{"compound": "V3Cr2", "space_group": "I4/mmm, tetragonal", "system": "(001) slab, 14.5-Å-thick slab", "method": "HSE06", "calculated bandgap energy [eV]": 0.00}
{"compound": "B-tantala", "space_group": "C2/c, monoclinic", "method": "PBE0", "calculated widest gap in the density of states around EF [eV]": 5.511, "calculated occupied-unoccupied gap [eV]": 5.511, "experiment": "Ta2O5 (phase not stated): band gap 4.0 eV (approximate)"}
{"compound": "MgSc3S", "space_group": "Pm-3m, cubic", "system": "Fe incorporated on the Mg sublattice (Fe_Mg), substituted fraction x = 1/8", "method": "r²SCAN", "remark": "doubtful", "electronic DOS in a window of about ±0.4 eV centered on the Fermi energy [states/eV per atom]": 0.744}
{"compound": "Al6NAsSb4", "space_group": "C2, monoclinic", "system": "Bi incorporated on the Sb sublattice (Bi_Sb) (site 1 of 4), substituted fraction x = 1/16", "method": "WC", "remark": "doubtful: it includes the strain energy of another functional's geometry", "ΔE_sub [eV]": 0.66}
{"compound": "ZrNi2Ga", "system": "film, in (110) orientation,, about 8 Å thick, with germanium in place of the outermost gallium", "method": "HSE03", "electronic DOS in a window of about ±0.2 eV centered on the Fermi energy [states/eV per atom]": 0.504}
{"compound": "Pb2SnS3", "space_group": "Pmmn", "system": "(001) surface, 11.8 Å film", "method": "PET-MAD-S 1.6 (machine-learned potential)", "specific surface energy [J/m2]": 0.13}
{"compound": "GeGaSbSe", "space_group": "P3m1, trigonal", "system": "ultrathin sheet, 1L", "method": "HSE06+D3", "electron effective mass [m₀]": 0.17}
{"compound": "K2CdSnS4", "space_group": "C2, monoclinic", "system": "(100) slab, 7.1-Å-thick slab", "method": "r²SCAN", "calculated bandgap energy [eV]": 2.33, "experiment": "bulk K2CdSnS4 (monoclinic): band gap 2.2 eV"}
{"compound": "Mo4Cr", "space_group": "I4/m, tetragonal", "system": "(110) slab, 4.9-Å-thick slab", "method": "HISS", "electronic DOS in a window of about ±0.2 eV centered on the Fermi energy [states/eV per atom]": 0.664}
{"compound": "LaTaN2O", "space_group": "Pbcm, orthorhombic", "system": "(010) slab, 8.4-Å-thick slab", "method": "TM", "VBM depth below vacuum [eV]": 5.15}
{"compound": "ScRhGe", "space_group": "Pnma, orthorhombic", "system": "Y incorporated on the Sc sublattice (Y_Sc), substituted fraction x = 1/8", "method": "PBEsol", "ΔE_sub [eV]": 0.16}
{"compound": "Cu7Al3", "space_group": "C2/m, monoclinic", "method": "OFR2", "remark": "doubtful: it includes the strain energy of another functional's geometry", "formation energy [eV per atom]": -0.19}
{"compound": "BaIr", "space_group": "P63/mmc, hexagonal", "system": "Pt incorporated on the Ir sublattice (Pt_Ir) (site 1 of 2), substituted fraction x = 1/16", "method": "r²SCAN", "unit-cell parameter a [Å]": 4.405, "c-axis lattice parameter [Å]": 18.08, "mean dopant–neighbour distance over the 3 closest atoms [Å]": 2.660, "atomic volume change ΔΩ/Ω0 [%]": 0.515}
{"compound": "HfTi3O8", "space_group": "Immm, orthorhombic", "system": "N incorporated on the O sublattice (N_O) (site 2 of 3), substituted fraction x = 1/32", "method": "r²SCAN", "total spin moment ms of the cell [μB]": 1, "largest on-site spin moment [μB]": 0.697}
{"compound": "ScNi4Zn", "space_group": "F-43m, cubic", "system": "neutral Zn-on-Ni antisite defect (Zn_Ni), 24-atom supercell, referenced to the pure elements", "method": "mBEEF", "remark": "doubtful: it includes the strain energy of another functional's geometry", "defect formation energy [eV]": 0.19}
{"compound": "HfCr2Al5", "space_group": "C2/m, monoclinic", "system": "Ti incorporated on the Hf sublattice (Ti_Hf), substituted fraction x = 1/4", "method": "MS-B86bl", "remark": "doubtful: it includes the strain energy of another functional's geometry", "ΔE_sub [eV]": -2.47}
{"compound": "Cs2ThCl6", "space_group": "Fm-3m, cubic", "system": "(111) slab, 12.3-Å-thick slab", "method": "PBEsol", "specific surface energy [J/m2]": 0.04}
{"compound": "Pb2SnSeTe2", "space_group": "P3m1, trigonal", "system": "(11-20) slab, 4.4-Å-thick slab", "method": "HSE06", "calculated direct band gap [eV]": 1.831}
{"compound": "Na2TlNbO4", "space_group": "I-42m, tetragonal", "system": "Sn incorporated on the Nb sublattice (Sn_Nb), substituted fraction x = 1/4", "method": "LDA", "total spin moment ms of the cell [μB]": 1, "largest on-site spin moment [μB]": 0.137}
{"compound": "2H-cadmium iodide", "system": "ultrathin sheet, 3L", "method": "rev-vdW-DF2", "cleavage energy Ecl [J/m2]": 0.22}
{"compound": "Au5Ag6Sn", "space_group": "Immm", "method": "PBEsol", "bulk modulus [GPa]": 133}
{"compound": "L12 Au3Cu", "system": "(311) slab, 7.2-Å-thick slab", "method": "mTASK", "electronic DOS in a window of about ±0.2 eV centered on the Fermi energy [states/eV per atom]": 0.247}
{"compound": "half-Heusler LuPtSb", "system": "(110) slab, 6.8-Å-thick slab", "method": "HSE06", "remark": "doubtful: it includes the strain energy of another functional's geometry", "specific surface energy [J/m2]": 1.31}
{"compound": "Mg5Zn", "space_group": "R32, rhombohedral", "system": "Hg incorporated on the Zn sublattice (Hg_Zn), substituted fraction x = 1/8", "method": "LDA", "remark": "doubtful", "electronic DOS in a window of about ±0.4 eV centered on the Fermi energy [states/eV per atom]": 0.337}